one-shot HSE06 on r²SCAN+rVV10 orbitals and geometries gives a vacuum-separated Hf0.5Zr0.5O2 (101) slab containing 5 cation planes and constructed from the tetragonal structure (space group P42/nmc) (indices in the a, b, c = 3.6, 3.6, 5.2 Å setting, Hf/Zr alternating plane by plane, after adsorption of 1 HCl per side per 45 Å² cell) (remark: not checked against measurements) an E_surf (mean of both faces, relative to the crystal and free HCl at 0 K) of 0.49 J m-2, an excess energy over the bulk monoclinic (P21/c) polymorph and free HCl molecules at 0 K of 264.3 meV per cation, a ΔE_bulk of the parent phase relative to the m-phase (P21/c) of 125.9 meV per cation and a ΔE per adsorbed HCl with respect to the clean film (negative when adsorption is favored) of -1.936 eV.